First-principles data

CaV2O5 (P21/m), Sc_Ca, 1 in 4; r²SCAN; lattice parameter a 4.853 Å; lattice constant b 3.522 Å; unit-cell edge length c 11.35 Å; average bond length at the dopant site (8 nearest neighbors) 2.288 Å; relative change in volume per atom -2.553 %
Sc3Cu6Ga5 (C2/m), v_Cu (q = 0) (next to 5 Cu, 4 Ga and 2 Sc), 28-atom cell; HSE06; density of electronic states g(E) within roughly 0.4 eV on either side of the Fermi level 0.389 states/eV per atom
PdTe2 (P-3m1), Sb_Pd, 1 in 9; PBEsol (remark: doubtful); substitutional energy 1.29 eV
Ti3Nb2Ru6Al (Pmm2), v_Ti (q = 0) (next to 1 Al, 1 Nb, 8 Ru and 4 Ti), 24-atom cell; r²SCAN; average outward displacement of the defect's nearest neighbors -0.010 Å; maximum host-atom displacement 0.090 Å
(010)-oriented monoclinic ScOF surface (P21/c), 10.2 Å film; PBEsol; calculated minimum direct band gap 2.679 eV
(100)-oriented CaMnSb2 surface (P4/nmm), 4.3 Å film; mBEEF (remark: not the ground state; doubtful: it includes the strain energy of another functional's geometry); surface energy per unit area 0.53 J m⁻²
D019 WIr3 (P63/mmc), (10-11) surface, 16.1 Å film; PBEsol; work function Φ 5.00 eV
Au3Al2 (R-3m), Al_Au (q = 0) (12-fold site), 35-atom cell; r²SCAN; density of electronic states g(E) within roughly 0.4 eV on either side of the Fermi level 0.317 states/eV per atom
SrCu2B2O6 (I4/mcm), Fe_Cu, 1 in 8; r²SCAN (remark: not the ground state; doubtful: the moment doesn't fit the electron count, so bands are partly filled on this k-mesh); total magnetization of the cell 10.9 Bohr magnetons; largest single-site spin moment (m_max) 3.424 Bohr magnetons
TaWN2 (P3m1); PBEsol; E_f -0.49 eV per atom
(100)-oriented Ruddlesden-Popper Ba2ZrO4 surface (I4/mmm), 4.2 Å film; WC (remark: doubtful: it includes the strain energy of another functional's geometry); surface energy per unit area 0.82 J m⁻²
Cu5Zn2Al, film with its surfaces parallel to the (100) planes, about 7 Å thick ({110} on the underlying tetragonal axes); HSE06 (remark: doubtful); density of electronic states g(E) within roughly 0.2 eV on either side of the Fermi level 0.312 states/eV per atom